DFT results

When a Sb atom (in C6H18SbSi2Sn; bonded to 2 Si and Sn) of the adsorbed product of the step O-SnCl* + Sb(SiMe3)3 → O-Sn(Sb(SiMe3)2)* + SiMe3Cl (earlier: SnCl2 binds at O-H and loses Cl as HCl) on α-cristobalite SiO2(101) with 4.9 single silanols per nm² (coverage 0.61 per nm²) is calculated with r²SCAN ΔSCF on r²SCAN+rVV10 geometries (remark: its lab check passed, but had no case like this; its calibration, in a metal, may not carry over; the product may have lower forms), the core-level Sb 3d5/2 binding energy (from the vacuum level of the adsorbate-free surface, calibrated to one measured line) is 532.59 eV.